According to ωB97M-V/SMD//B3LYP-D4 with no outer waters, [Au(CH4N2S)2]⁺(aq) (linear, singlet, ligand bound by 2 S; ligand, in any protonation state: thiourea) has an energy of the highest occupied molecular orbital of -9.276 eV, a LUMO eigenvalue (state may have diffuse character) of 0.631 eV, a solvation energy ΔE_solv in implicit solvent of -260.0 kJ mol⁻¹ and a dipole moment relative to the centre of mass of 10.72 D.
At the ωB97M-V/SMD//B3LYP-D4 with no outer waters level, aqueous-phase [MoO2Cl2(H2O)2] (six-coordinate, distorted octahedral, singlet spin state) shows an energy of the highest occupied molecular orbital of -11.043 eV, a LUMO eigenvalue (state may have diffuse character) of -1.066 eV, a solvation energy ΔE_solv in implicit solvent of -96.6 kJ mol⁻¹ and a dipole moment of 10.95 D.
At the ωB97M-V/SMD//B3LYP-D4 with no outer waters level, [Ru(C7H6N2)(OH)(H2O)4]2+ (solvent: water) (octahedral, doublet, ligand bound by 1 ring N, protonated at ring N; ligand, in any protonation state: benzimidazole) shows an energy of the highest occupied molecular orbital of -8.992 eV, a LUMO eigenvalue (state may have diffuse character) of -0.855 eV, a solvation energy ΔE_solv in implicit solvent of -856.3 kJ mol⁻¹ and a dipole moment relative to the centre of mass of 9.04 D.
At the ωB97M-V/SMD//B3LYP-D4 with no outer waters level, aqueous [Zn(NH2OH)2(H2O)4]²⁺ (octahedral, singlet, ligand bound by 1 O on N and 1 amine N, protonated at O on N and amine N; ligand, in any protonation state: hydroxylamine) (remark: a structure keeps a stray imaginary mode) shows an energy of the highest occupied molecular orbital of -10.460 eV, a LUMO eigenvalue (state may have diffuse character) of 0.391 eV, a solvation energy ΔE_solv in implicit solvent of -896.1 kJ mol⁻¹ and a dipole moment relative to the centre of mass of 9.60 D.
At the ωB97M-V/SMD//B3LYP-D4 with no outer waters level, [Ni(CH4N2S)(H2O)5]2+ (solvent: water) (octahedral, triplet, ligand bound by 1 S; ligand, in any protonation state: thiourea) shows an energy of the highest occupied molecular orbital of -9.170 eV, a LUMO eigenvalue (state may have diffuse character) of 0.379 eV, a solvation energy ΔE_solv in implicit solvent of -844.3 kJ mol⁻¹ and a dipole moment relative to the centre of mass of 7.33 D.
At the ωB97M-V/SMD//B3LYP-D4 with no outer waters level, aqueous [WF5(H2O)] (octahedral, doublet) shows an energy of the highest occupied molecular orbital of -9.066 eV, a LUMO eigenvalue (state may have diffuse character) of -1.091 eV, a solvation energy ΔE_solv in implicit solvent of -96.3 kJ mol⁻¹ and a dipole moment of 9.78 D.
According to ωB97M-V/SMD//B3LYP-D4 with no outer waters, [MnCl2(OH)(H2O)]− in water (tetrahedral, sextet) has an energy of the highest occupied molecular orbital of -8.768 eV, a LUMO eigenvalue (state may have diffuse character) of 0.619 eV, a solvation energy ΔE_solv in implicit solvent of -286.0 kJ mol⁻¹ and a dipole moment relative to the centre of mass of 9.29 D.
According to ωB97M-V/SMD//B3LYP-D4 with no outer waters, aqueous C4H5O6⁻ (singlet, protonated at alcohol O ×2 and carboxyl O; ligand, in any protonation state: L-tartrate) has an energy of the highest occupied molecular orbital of -9.735 eV, a LUMO eigenvalue (state may have diffuse character) of 0.898 eV, a solvation energy ΔE_solv in implicit solvent of -291.6 kJ mol⁻¹ and a dipole moment relative to the centre of mass of 10.63 D.
According to ωB97M-V/SMD//B3LYP-D4 with no outer waters, aqueous [Pd(NH3)3(H2O)]²⁺ (square planar, singlet) has an energy of the highest occupied molecular orbital of -10.336 eV, a LUMO eigenvalue (state may have diffuse character) of 0.043 eV, a solvation energy ΔE_solv in implicit solvent of -883.3 kJ mol⁻¹ and a dipole moment relative to the centre of mass of 2.62 D.
According to ωB97M-V/SMD//B3LYP-D4 with no outer waters, [Al(NO3)(H2O)5]2+ (solvent: water) (octahedral, singlet, ligand bound by 1 O; ligand, in any protonation state: nitrate) has an energy of the highest occupied molecular orbital of -11.185 eV, a LUMO eigenvalue (state may have diffuse character) of 0.276 eV, a solvation energy ΔE_solv in implicit solvent of -1062.6 kJ mol⁻¹ and a dipole moment relative to the centre of mass of 23.34 D.
At the ωB97M-V/SMD//B3LYP-D4 with no outer waters level, [Ag(SO4)(H2O)3]− in water (distorted tetrahedral, singlet, ligand bound by 1 sulfuryl O; ligand, in any protonation state: sulfate) (remark: a structure keeps a stray imaginary mode) shows an energy of the highest occupied molecular orbital of -9.315 eV, a LUMO eigenvalue (state may have diffuse character) of 0.418 eV, a solvation energy ΔE_solv in implicit solvent of -411.5 kJ mol⁻¹ and a dipole moment relative to the centre of mass of 22.04 D.
According to ωB97M-V/SMD//B3LYP-D4 with no outer waters, aqueous-phase [Hf(NO2)(OH)3(H2O)2] (distorted octahedral, singlet, ligand bound by 1 O; ligand, in any protonation state: nitrite) has an energy of the highest occupied molecular orbital of -9.808 eV, a LUMO eigenvalue (state may have diffuse character) of 0.693 eV, a solvation energy ΔE_solv in implicit solvent of -157.3 kJ mol⁻¹ and a dipole moment of 8.85 D.
At the ωB97M-V/SMD//B3LYP-D4 with no outer waters level, aqueous-phase [Fe(C4H4O6)(H2O)3] (octahedral, quintet, ligand bound by 1 alcohol OH and 2 carboxyl O, protonated at alcohol O and coordinated alcohol O; ligand, in any protonation state: L-tartrate) shows an energy of the highest occupied molecular orbital of -8.512 eV, a LUMO eigenvalue (state may have diffuse character) of 0.556 eV, a solvation energy ΔE_solv in implicit solvent of -279.0 kJ mol⁻¹ and a dipole moment of 23.54 D.
At the ωB97M-V/SMD//B3LYP-D4 with no outer waters level, aqueous-phase [Pt(OH)2(H2O)2] (four-coordinate square planar, total spin 0) shows an energy of the highest occupied molecular orbital of -8.752 eV, a LUMO eigenvalue (state may have diffuse character) of 0.749 eV, a solvation energy ΔE_solv in implicit solvent of -140.2 kJ mol⁻¹ and a dipole moment of 8.93 D.
At the ωB97M-V/SMD//B3LYP-D4 with no outer waters level, [Si(H2SiO4)(OH)3]− in water (tetrahedral, singlet, ligand bound by 1 O, protonated at O ×2; ligand, in any protonation state: silicate) shows an energy of the highest occupied molecular orbital of -9.981 eV, a LUMO eigenvalue (state may have diffuse character) of 0.632 eV, a solvation energy ΔE_solv in implicit solvent of -311.5 kJ mol⁻¹ and a dipole moment relative to the centre of mass of 4.65 D.
According to ωB97M-V/SMD//B3LYP-D4 with no outer waters, [Ag(CN)2]− in water (linear, singlet, ligand bound by 2 C; ligand, in any protonation state: cyanide) has an energy of the highest occupied molecular orbital of -9.870 eV, a LUMO eigenvalue (state may have diffuse character) of 1.180 eV, a solvation energy ΔE_solv in implicit solvent of -181.4 kJ mol⁻¹ and a dipole moment relative to the centre of mass of 0.01 D.
At the ωB97M-V/SMD//B3LYP-D4 with no outer waters level, aqueous-phase [Hf(C2H5NO2)(OH)4(H2O)] (distorted octahedral, singlet, ligand bound by 1 carboxyl O, protonated at amine N; ligand, in any protonation state: glycinate) shows an energy of the highest occupied molecular orbital of -10.419 eV, a LUMO eigenvalue (state may have diffuse character) of 0.645 eV, a solvation energy ΔE_solv in implicit solvent of -256.2 kJ mol⁻¹ and a dipole moment of 20.06 D.
According to ωB97M-V/SMD//B3LYP-D4 with no outer waters, [Ga(C3H6NO2)(H2O)4]2+ (solvent: water) (octahedral, singlet, ligand bound by 1 amine N and 1 carboxyl O; ligand, in any protonation state: L-alaninate) has an energy of the highest occupied molecular orbital of -10.460 eV, a LUMO eigenvalue (state may have diffuse character) of 0.224 eV, a solvation energy ΔE_solv in implicit solvent of -1077.0 kJ mol⁻¹ and a dipole moment relative to the centre of mass of 24.26 D.
At the ωB97M-V/SMD//B3LYP-D4 with no outer waters level, [Ag(CN)3]²⁻ dissolved in water (trigonal planar, singlet, ligand bound by 3 C; ligand, in any protonation state: cyanide) shows an energy of the highest occupied molecular orbital of -9.067 eV, a LUMO eigenvalue (state may have diffuse character) of 1.199 eV, a solvation energy ΔE_solv in implicit solvent of -678.5 kJ mol⁻¹ and a dipole moment relative to the centre of mass of 0.14 D.
According to ωB97M-V/SMD//B3LYP-D4 with no outer waters, aqueous [TiOCl4]²⁻ (square pyramidal, singlet) has an energy of the highest occupied molecular orbital of -9.087 eV, a LUMO eigenvalue (state may have diffuse character) of 0.454 eV, a solvation energy ΔE_solv in implicit solvent of -716.5 kJ mol⁻¹ and a dipole moment relative to the centre of mass of 1.94 D.
According to ωB97M-V/SMD//B3LYP-D4 with no outer waters, [In(NH3)2(H2O)4]³⁺(aq) (singlet state, octahedral geometry) has an energy of the highest occupied molecular orbital of -12.243 eV, a LUMO eigenvalue (state may have diffuse character) of -0.121 eV, a solvation energy ΔE_solv in implicit solvent of -1886.9 kJ mol⁻¹ and a dipole moment relative to the centre of mass of 3.29 D.
According to ωB97M-V/SMD//B3LYP-D4 with no outer waters, [Ni(C6H4NO2)(H2O)4]⁺(aq) (octahedral, triplet, ligand bound by 1 carboxyl O and 1 ring N; ligand, in any protonation state: picolinate) has an energy of the highest occupied molecular orbital of -9.919 eV, a LUMO eigenvalue (state may have diffuse character) of 0.253 eV, a solvation energy ΔE_solv in implicit solvent of -413.7 kJ mol⁻¹ and a dipole moment relative to the centre of mass of 21.88 D.
According to ωB97M-V/SMD//B3LYP-D4 with no outer waters, [Ru(HO2)2(H2O)4]⁺(aq) (octahedral, doublet, ligand bound by 2 O, protonated at O ×2; ligand, in any protonation state: peroxide) has an energy of the highest occupied molecular orbital of -8.983 eV, a LUMO eigenvalue (state may have diffuse character) of -0.155 eV, a solvation energy ΔE_solv in implicit solvent of -391.0 kJ mol⁻¹ and a dipole moment relative to the centre of mass of 12.80 D.
According to ωB97M-V/SMD//B3LYP-D4 with no outer waters, aqueous [Ba(H3SiO4)(H2O)7]⁺ (dodecahedral, singlet, ligand bound by 1 OH, protonated at O ×2 and coordinated O; ligand, in any protonation state: silicate) has an energy of the highest occupied molecular orbital of -10.383 eV, a LUMO eigenvalue (state may have diffuse character) of 0.257 eV, a solvation energy ΔE_solv in implicit solvent of -373.5 kJ mol⁻¹ and a dipole moment relative to the centre of mass of 17.32 D.